Computed values

r²SCAN run on initially bare Ru(0001), then modified (added O: 7.9 per nm²), recoil ejection of O from the surface, kick along the outward normal to the O atom, which has 3 O-Ru bonds to the surface and is outermost, 0.76 nm² cell at 0 K finished: pre-kick mean O-Ru bond length to the surface = 1.99 Å, QTAIM charge of the kicked O atom prior to the kick = -0.79 e, average Bader charge on the bonded Ru neighbours prior to recoil = 0.40 e